Simulation summary

We ran DFT-PBEsol on hcp Ag (P63/mmc) (started as hcp) (remark: doubtful) and found that its mean magnitude of the group velocity on the Fermi surface is 12.67 10⁵ m/s.
In experiments on unstrained La2O3 (P-3m1), the electronic permittivity is 4 (from refractive index squared) and the refractive index is 2.03 (at 589 nm). When hexagonal La2O3 (P-3m1) (-4.5% biaxial strain in the (11-20) plane) is calculated with DFT (r2SCAN), the average high-frequency dielectric constant is 4.600 and the orientationally averaged refractive index in the long-wavelength limit is 2.145.
We ran DFT (LDA) on Ag3AsS3 (#161) (uniaxial [0001] strain of -3%) and found that its CBM effective mass is 0.45 mₑ.
When AuCrO2 (R-3m) is calculated with SevenNet-l3i5 (machine-learned potential) (remark: not the ground state), the wavenumber of the lowest-lying optical phonon at the Brillouin zone centre (negative if imaginary) is 104.1 1/cm.